Simulation summary

- a free-standing (101) film of 8 cation layers cut from non-polar orthorhombic (Pbcn) ZrO2, indexed on a 5.0 × 5.6 × 5.2 Å cell, with 2 H2O taken up on each face per 41 Å² cell: r²SCAN+rVV10 (remark: not checked against measurements; the Pbcn crystal isn't quite a minimum; it may have no barrier to the lower form; only metastable) CN_eff (cation layer 1 from the surface, two-face average) 5.5, CN_eff (cation layer 2 from the surface, two-face average) 6.2, CN_eff (cation layer 3 from the surface, two-face average) 5.6, CN_eff (cation layer 4 from the surface, two-face average) 5.6
- t-Hf0.5Zr0.5O2 (001) slab in vacuum (P42/nmc, 6 cation layers), Miller indices referred to a 3.6 × 3.6 × 5.2 Å cell, alternating Hf and Zr planes, 2 HCl adsorbed per 26 Å² cell on each surface: r²SCAN+rVV10 (remark: not checked against measurements) CN_eff (cation layer 1 from the surface, two-face average) 6.2, CN_eff (cation layer 2 from the surface, two-face average) 6.7, CN_eff (cation layer 3 from the surface, two-face average) 6.7
- Pbcn HfO2 (100) slab in vacuum (6 cation layers), indexed with a = 4.9 Å, b = 5.7 Å, c = 5.2 Å, 1 × (O → NH) per 30 Å² on each surface: r²SCAN+rVV10 (remark: not checked against measurements) CN_eff (cation layer 1 from the surface, two-face average) 4.7, CN_eff (cation layer 2 from the surface, two-face average) 5.9, CN_eff (cation layer 3 from the surface, two-face average) 5.9
- a free-standing (0001) film of 6 cation layers cut from α (corundum, R-3c) Ga2O3, indexed on a 5.0 × 5.0 × 13.4 Å cell, with 1 HF taken up on each face per 22 Å² cell: r²SCAN+rVV10 (remark: not checked against measurements) CN_eff (cation layer 1 from the surface, two-face average) 4.8, CN_eff (cation layer 2 from the surface, two-face average) 5.7, CN_eff (cation layer 3 from the surface, two-face average) 5.7